Computed values

PBEsol ΔSCF on r2SCAN+rVV10 geometries run on hydroxylated monoclinic HfO2(-111), with 2.3 terminal OH, 2.3 bridging OH and 2.3 H2O per nm², surface Hf atom (bonded to 7 O, and to F of the adsorbate; 2.4 Å below the adsorbate-free surface's top heavy atom) beside reacted XeF2 (split into Xe (with no bond to the surface) and 2 × F (on Hf)), coverage 0.76 per nm² (remark: its lab check passed, but had no case like this; its calibration, in a metal, may not carry over; other products may be lower; less sure for a transition metal in a compound) finished: Hf 4f7/2 binding energy (referenced to the vacuum level of the adsorbate-free surface, calibrated to one measured line) = 20.99 eV